Calculated properties

With HSE06, we obtain for Li1 Na1 S4 V2 [P-3m1] (same cell size and shape as NaLiTa2S4) a stiffness matrix element C13 of 12.50 GPa, a stiffness matrix element C33 of 117.9 GPa, a stiffness matrix element C44 of 33.54 GPa, a Voigt-Reuss-Hill Poisson ratio ν_VRH of 0.184, a polycrystalline longitudinal sound velocity of 5.984 km/s and a transverse elastic wave velocity in the polycrystal of 3.726 km/s.
Calculations on Lu2CN2O2 [P-3m1] with PBEsol yield a stiffness matrix element C13 of 97.04 GPa, a stiffness matrix element C33 of 268.5 GPa, a stiffness matrix element C44 of 12.43 GPa and a Voigt-Reuss-Hill Poisson ratio ν_VRH of 0.396.
Calculations on trirutile zinc tantalate with PBEsol yield a stiffness matrix element C13 of 152.0 GPa, a stiffness matrix element C33 of 380.3 GPa, a stiffness matrix element C44 of 78.82 GPa, a Voigt-Reuss-Hill Poisson ratio ν_VRH of 0.315, a polycrystalline longitudinal sound velocity of 6.108 km/s and a transverse elastic wave velocity in the polycrystal of 3.173 km/s.
Calculations on Xe [P63/mmc] with rVV10 yield a stiffness matrix element C13 of 3.05 GPa, a stiffness matrix element C33 of 12.33 GPa, a stiffness matrix element C44 of 2.73 GPa and a Voigt-Reuss-Hill Poisson ratio ν_VRH of 0.281.
With PBEsol, we obtain for Al1 Au1 Se4 Si1 [I-4] a stiffness matrix element C13 of 33.97 GPa, a stiffness matrix element C33 of 64.65 GPa, a stiffness matrix element C44 of 29.41 GPa, a Voigt-Reuss-Hill Poisson ratio ν_VRH of 0.272, a polycrystalline longitudinal sound velocity of 3.560 km/s and a transverse elastic wave velocity in the polycrystal of 1.992 km/s.
Calculations on Co2 Pt5 Sn1 [I4/mmm] (same cell size and shape as Ni5Co2Sn) with PBEsol yield a stiffness matrix element C13 of 585.4 GPa, a stiffness matrix element C33 of 829.3 GPa, a stiffness matrix element C44 of 250.6 GPa, a largest on-site spin moment of 1.456 μB, a Voigt-Reuss-Hill Poisson ratio ν_VRH of 0.361 and a polycrystalline longitudinal sound velocity of 6.679 km/s.
With PBEsol, we obtain for Ru1 Ti2 [P-3m1] a stiffness matrix element C13 of 150.2 GPa, a stiffness matrix element C33 of 222.3 GPa, a stiffness matrix element C44 of 81.95 GPa, a largest on-site spin moment of 0.725 μB, a Voigt-Reuss-Hill Poisson ratio ν_VRH of 0.346 and a polycrystalline longitudinal sound velocity of 5.982 km/s.
Calculations on Al3 O6 Y1 [R-3] with r²SCAN yield a stiffness matrix element C13 of 68.34 GPa, a stiffness matrix element C33 of 325.6 GPa, a stiffness matrix element C44 of 75.03 GPa, a Voigt-Reuss-Hill Poisson ratio ν_VRH of 0.254, a polycrystalline longitudinal sound velocity of 8.941 km/s and a transverse elastic wave velocity in the polycrystal of 5.136 km/s.
With HSE06, we obtain for Nb1 Pd1 [P4/nmm] a stiffness matrix element C13 of 154.2 GPa, a stiffness matrix element C33 of 283.2 GPa, a stiffness matrix element C44 of 103.3 GPa and a Voigt-Reuss-Hill Poisson ratio ν_VRH of 0.411.
Calculations on Ba3MnBi2O9 [P-3m1] with PBEsol yield a stiffness matrix element C13 of 89.66 GPa, a stiffness matrix element C33 of 219.2 GPa, a stiffness matrix element C44 of 82.17 GPa, a largest on-site spin moment of 2.662 μB, a Voigt-Reuss-Hill Poisson ratio ν_VRH of 0.269 and a polycrystalline longitudinal sound velocity of 5.450 km/s.
With PBEsol, we obtain for SrGaAlS4 [P4/nbm] a stiffness matrix element C13 of 18.34 GPa, a stiffness matrix element C33 of 115.9 GPa, a stiffness matrix element C44 of 21.49 GPa, a Voigt-Reuss-Hill Poisson ratio ν_VRH of 0.245, a polycrystalline longitudinal sound velocity of 4.666 km/s and a transverse elastic wave velocity in the polycrystal of 2.713 km/s.
Calculations on Cr1 Mo1 V2 [P4/mmm] with LDA yield a stiffness matrix element C13 of 164.2 GPa, a stiffness matrix element C33 of 434.8 GPa, a stiffness matrix element C44 of 52.78 GPa, a Voigt-Reuss-Hill Poisson ratio ν_VRH of 0.361, a polycrystalline longitudinal sound velocity of 6.641 km/s and a transverse elastic wave velocity in the polycrystal of 3.098 km/s.
Calculations on Fe5 Nb4 Zr1 [P4/mmm] (at a pressure of 6 GPa) with r²SCAN yield a stiffness matrix element C13 of 131.6 GPa, a stiffness matrix element C33 of 298.9 GPa, a stiffness matrix element C44 of 59.94 GPa, a largest on-site spin moment of 1.724 μB, a Voigt-Reuss-Hill Poisson ratio ν_VRH of 0.339 and a polycrystalline longitudinal sound velocity of 5.692 km/s.
With PBEsol, we obtain for Fe1 Pt4 Zn1 [P4/mmm] a stiffness matrix element C13 of 192.2 GPa, a stiffness matrix element C33 of 312.8 GPa, a stiffness matrix element C44 of 98.95 GPa, a largest on-site spin moment of 2.922 μB, a magnetocrystalline anisotropy energy (positive for an easy axis) of 0.604 meV/atom and a uniaxial magnetocrystalline anisotropy constant Ku (positive for easy axis) of 6.850 MJ/m³.
With r²SCAN, we obtain for Ba1 Bi4 Ca3 H4 Mg4 [I4mm] a stiffness matrix element C13 of 23.21 GPa, a stiffness matrix element C33 of 48.80 GPa, a stiffness matrix element C44 of 23.37 GPa, a Voigt-Reuss-Hill Poisson ratio ν_VRH of 0.240, a polycrystalline longitudinal sound velocity of 3.555 km/s and a transverse elastic wave velocity in the polycrystal of 2.080 km/s.
With r²SCAN, we obtain for Mo1 Rh2 [I4/mmm] a stiffness matrix element C13 of 193.1 GPa, a stiffness matrix element C33 of 436.4 GPa, a stiffness matrix element C44 of 161.2 GPa, a Voigt-Reuss-Hill Poisson ratio ν_VRH of 0.290, a polycrystalline longitudinal sound velocity of 6.183 km/s and a transverse elastic wave velocity in the polycrystal of 3.361 km/s.
Calculations on Re1 Ta2 [I4/mmm] with PBEsol yield a stiffness matrix element C13 of 179.6 GPa, a stiffness matrix element C33 of 410.6 GPa, a stiffness matrix element C44 of 134.8 GPa, a Voigt-Reuss-Hill Poisson ratio ν_VRH of 0.288, a polycrystalline longitudinal sound velocity of 4.907 km/s and a transverse elastic wave velocity in the polycrystal of 2.677 km/s.
With HSEsol, we obtain for Pd2CuSn [P4/mmm] a stiffness matrix element C13 of 146.1 GPa, a stiffness matrix element C33 of 222.3 GPa, a stiffness matrix element C44 of 69.79 GPa, a Voigt-Reuss-Hill Poisson ratio ν_VRH of 0.349, a polycrystalline longitudinal sound velocity of 4.696 km/s and a transverse elastic wave velocity in the polycrystal of 2.260 km/s.
With PBEsol, we obtain for niobium monosulfide [I4_1md] a stiffness matrix element C13 of 135.9 GPa, a stiffness matrix element C33 of 286.9 GPa, a stiffness matrix element C44 of 107.3 GPa, a Voigt-Reuss-Hill Poisson ratio ν_VRH of 0.277, a polycrystalline longitudinal sound velocity of 7.058 km/s and a transverse elastic wave velocity in the polycrystal of 3.923 km/s.
Calculations on Rb2SrF2I2 [I4/mmm] with PBEsol+D3 yield a stiffness matrix element C13 of 6.95 GPa, a stiffness matrix element C33 of 40.24 GPa, a stiffness matrix element C44 of 8.66 GPa, a Voigt-Reuss-Hill Poisson ratio ν_VRH of 0.253, a polycrystalline longitudinal sound velocity of 3.205 km/s and a transverse elastic wave velocity in the polycrystal of 1.843 km/s.
With PBEsol, we obtain for Br1 I6 Li1 [R-3m] a stiffness matrix element C13 of 13.78 GPa, a stiffness matrix element C33 of 19.05 GPa, a stiffness matrix element C44 of 14.83 GPa, a Voigt-Reuss-Hill Poisson ratio ν_VRH of 0.342, a polycrystalline longitudinal sound velocity of 2.404 km/s and a transverse elastic wave velocity in the polycrystal of 1.179 km/s.
With LDA, we obtain for Ti2CrIr2NiAl2 [P-4m2] a stiffness matrix element C13 of 188.2 GPa, a stiffness matrix element C33 of 298.3 GPa, a stiffness matrix element C44 of 128.1 GPa, a largest on-site spin moment of 1.089 μB, a magnetocrystalline anisotropy energy (positive for an easy axis) of -0.056 meV/atom and a uniaxial magnetocrystalline anisotropy constant Ku (positive for easy axis) of -0.681 MJ/m³.
Calculations on Cu1 Pt2 Zn1 [I4/mmm] with r²SCAN yield a stiffness matrix element C13 of 182.1 GPa, a stiffness matrix element C33 of 213.1 GPa, a stiffness matrix element C44 of 90.86 GPa, a Voigt-Reuss-Hill Poisson ratio ν_VRH of 0.360, a polycrystalline longitudinal sound velocity of 4.266 km/s and a transverse elastic wave velocity in the polycrystal of 1.993 km/s.
With r²SCAN, we obtain for Be1 Cd2 Mg1 Te4 [P3m1] a stiffness matrix element C13 of 27.89 GPa, a stiffness matrix element C33 of 86.81 GPa, a stiffness matrix element C44 of 12.77 GPa, a Voigt-Reuss-Hill Poisson ratio ν_VRH of 0.338, a polycrystalline longitudinal sound velocity of 3.525 km/s and a transverse elastic wave velocity in the polycrystal of 1.742 km/s.